Calculated properties

With r2SCAN+rVV10, we obtain for W on Ge's site in Ge4Se3S [P-1] (an ordered alloy, on the 2i site with 1 S + 2 Se neighbours at a mean 2.53 Å) a Bader charge of the W atom (defect charge +1) of 1.18 e, a Bader charge of the W atom (defect charge 0) of 1.03 e, a Bader charge of the W atom (defect charge -1) of 0.90 e and a Bader charge of the W atom (defect charge -2) of 0.79 e.
With DFT (r2SCAN), we obtain for the W interstitial (W_i) in C-type scandium oxide (remark: this charge state isn't settled) a Bader charge of the W atom (defect charge +2) of 1.52 e.
Calculations on W on Al's site in InAlP2 [P-4m2] with DFT (r2SCAN) yield a Bader charge of the W atom (defect charge +2) of 1.24 e, a Bader charge of the W atom (defect charge +1) of 1.17 e and a Bader charge of the W atom (defect charge -1) of 0.90 e.